Calculated properties

With LAK on r2SCAN geometries, we obtain for a Ga atom (with a share of the trapped electrons; neighbours O at 1.87, 1.89 and 1.93 Å; nearest metal In at 2.67 Å; 3.57 Å from the defect) at interstitial H (charge -1; as a hydroxyl; nearest metals Ga at 2.4 Å, In at 2.5 Å, Zn at 2.6 Å, In at 2.6 Å and Ga at 3.5 Å) in amorphous InGaZnO4 (cooled at 3 K/ps) (remark: such values missed their lab check; a learned potential made the glass; metals trap two of the electrons, and in HSE06 such forms are almost never as stable as charge +1; includes a lasting rearrangement of the glass) a NQCC C_Q for Ga-71 of 16.6 MHz and a η_Q of 0.69.